Simulation summary

I2 In1 Na1 (R3m, #160) was studied in HSE06, where its calculated E$_{g}$ equals 2.65 eV.

Within HSE06, Br6 Cr1 K2 (Fm-3m, #225) is found to have a calculated E$_{g}$ of 0.00 eV.